SevenNet-l3i5+D3(BJ) (machine-learned potential) gives half-Heusler CoTiAs a bulk modulus of 137 GPa.
MACE-MPA-0 (machine-learned potential) gives monoclinic Ni₂Pt₅Fe₃ (space group P2/m, #10) a bulk modulus of 212 GPa.
DFT-PBEsol gives orthorhombic SnInNi₂Co₂Sb₂ (space group Pmm2, #25) a bulk modulus of 134 GPa.
PET-OMat-S (machine-learned potential) gives PdGeSe (space group Pca21) a bulk modulus of 95 GPa.